Simulation summary

Crystal & Space group & Case & Theory & Remark & Ballistic conductance relative to the clean film along the same crystal direction \\
\hline
NbAs & #109 & unsupported 1.77-nm-thick nanosheet with (001) faces, made, thickness: 12 atomic layers, termination: asymmetric (Nb on top), top-side adsorbate: ordered N at 8.3 atoms/nm², temperature: 300 K, transport axis: in-plane <100> with the lower conductance & DFT (r2SCAN) & not checked against measurements; for the clean film: magnetic here, unlike the bulk, perhaps spuriously & 1.15 \\
Mo & #229 & unsupported 1.1-nm-thick nanosheet with (100) faces, made, 7 atomic layers thick, top surface covered by an ordered fluorine overlayer at 10.1 atoms nm⁻², T = 300 K, current ∥ [001] & RPBE on rescaled r²SCAN geometries & not checked against measurements; for the clean film: functionals differ widely on its moments & 0.886 \\
NiSi & #62 & unsupported 0.84-nm-thick nanosheet with (001) faces, made, atomic layers: 12, termination: Si on Ni (both surfaces), as-cut outer layer spacing: 0.59 Å, adsorbate: F (ordered, top surface), coverage: 5.9 atoms/nm², temperature: 300 K, current direction: [100] & RPBE on rescaled r²SCAN geometries & not checked against measurements; for the clean film: a slightly lower magnetic state may exist & 0.789 \\
Ir & Fm-3m & free-standing 1.09 nm thick (110) film, 8 atomic layers, with 9.5 N atoms/nm² adsorbed in an ordered layer on the top face, 300 K, current along [1-10] & DFT (r2SCAN) & not checked against measurements; the adsorbed layer is unstable against desorbing as molecules; for the clean film: a lower magnetic state may have been missed; for the clean film: magnetic here, unlike the bulk, perhaps spuriously; for the clean film: functionals differ widely on its moments & 0.940 \\